Simulation summary

MgNiSn<sub>2</sub> (Cmmm, No. 65), (1 0 0) face, film 9.2 angstroms in thickness by hybrid DFT (HSE06) → work function 4.20 eV
Sc<sub>3</sub>Au<sub>2</sub>Cu (P4/mmm, No. 123), (1 0 1) face, film 12.6 angstroms in thickness by DFT (r2SCAN) → work function 3.43 eV
Cr2TaNbC4 (R-3m), (11-20) surface, 7.7 Å film by DFT (r2SCAN) → work function 4.39 eV
InAu<sub>2</sub>SbBi<sub>2</sub> (R3m, No. 160), (11-20) face, film 7.1 angstroms in thickness by DFT-PBEsol → work function 4.32 eV
Co<sub>3</sub>Pd, (0001)-cut slab, ~8 Å thick by hybrid DFT (HSE06) (remark: doubtful) → work function 4.28 eV
HfTaSi (I4/mmm, No. 139), (0 0 1) face, film 7.2 angstroms in thickness by r2SCAN+rVV10 → work function 3.37 eV
HfTiSSe<sub>3</sub>, substitutional Ga on the Ti site (Ga<sub>Ti</sub>) in a sheet, 1 out of 6 by DFT-PBEsol → work function 5.72 eV
Ba<sub>2</sub>Sr<sub>7</sub> (P-3m1, No. 164), (0001) face, film 12.3 angstroms in thickness by DFT (r2SCAN) → work function 2.54 eV
Zr<sub>2</sub>CuSi<sub>4</sub> (Cmcm, No. 63), (0 0 1) face, film 3.7 angstroms in thickness by DFT-PBEsol → work function 4.33 eV
TaPd<sub>3</sub> (Pmmn, No. 59), (1 0 0) face, film 4.5 angstroms in thickness by r2SCAN+SOC → work function 5.07 eV
iron monostannide (FeSn), (10-11)-cut slab, ≈8 Å thick, Sn → Pb substitution at the outermost Sn sites by DFT (r2SCAN) (remark: doubtful) → work function 4.13 eV
Nb<sub>3</sub>In (P4/mmm, No. 123), (1 1 0) face, film 12.0 angstroms in thickness by DFT (r2SCAN) → work function 4.65 eV
SrMg<sub>2</sub>Rh (R3m, No. 160), (11-20) face, film 11.5 angstroms in thickness by r2SCAN+SOC → work function 3.12 eV
ScAgZn2 (F-43m), (110) surface, 6.8 Å film by HSE03 → work function 3.99 eV
Ti<sub>2</sub>VGe<sub>2</sub> (P4/mbm, No. 127), (1 0 1) face, film 7.7 angstroms in thickness by DFT-PBEsol → work function 4.08 eV
nickel(II) telluride (NiTe) (R3m, No. 160), two-dimensional crystal, 1L nanosheet by r2SCAN+rVV10+SOC (remark: doubtful) → work function 4.77 eV
Nb<sub>5</sub>Bi (Cmmm, No. 65), (1 0 0) face, film 6.9 angstroms in thickness by AM05 → work function 4.04 eV
Heusler MgNi<sub>2</sub>Sb, (1 1 0) face, film 8.6 angstroms in thickness by DFT (r2SCAN) → work function 4.03 eV
HfZrMo, (100)-cut slab, ~8 Å thick by DFT (r2SCAN) → work function 3.32 eV
Co2Pt3Cu (P4/mmm), (101) surface, 5.2 Å film by AM05 → work function 5.01 eV
ScZr<sub>5</sub>N<sub>6</sub> (C2/m, No. 12), (0 1 0) face, film 4.8 angstroms in thickness by HISS → work function 2.73 eV
SrAuCuGe2 (I-4m2), (100) surface, 6.5 Å film by DFT-PBEsol → work function 3.95 eV
Hf<sub>2</sub>TaSe<sub>6</sub> (R-3, No. 148), two-dimensional crystal, 1L nanosheet by v2-sregTM → work function 5.01 eV
Ba2YS3, (010) film, about 13 Å thick (on the ordered crystal's own axes), with Te for the outermost S by hybrid DFT (HSE06) → work function 3.16 eV
HfW<sub>3</sub>C<sub>4</sub> (C2/m, No. 12), (0 1 0) face, film 4.7 angstroms in thickness by hybrid DFT (HSE06) → work function 4.44 eV
VTaCSe<sub>2</sub> (P3m1, No. 156), two-dimensional crystal, 1L nanosheet by r2SCAN+D3(BJ) (remark: doubtful) → work function 4.90 eV
LaRhPdSbAs, (100)-cut slab, thickness t ≈ 9 Å (ordered-cell indices), Ni substitution at the outermost Rh sites by DFT (r2SCAN) → work function 4.06 eV
MgPtCuIn (F-43m, No. 216), (1 1 0) face, film 11.2 angstroms in thickness by DFT-PBEsol → work function 4.23 eV
Ta2Mo (C2/m), (100) surface, 16.0 Å film by hybrid DFT (HSE06) → work function 3.88 eV
TaW6 (R-3), (10-10) surface, 3.4 Å film by DFT (r2SCAN) → work function 4.64 eV
FeCoPdNi (P4mm, No. 99), (1 1 0) face, film 3.6 angstroms in thickness by DFT-PBEsol → work function 4.81 eV
Ti<sub>3</sub>TaNb (C2/m, No. 12), (1 1 0) face, film 12.8 angstroms in thickness by DFT (r2SCAN) → work function 3.59 eV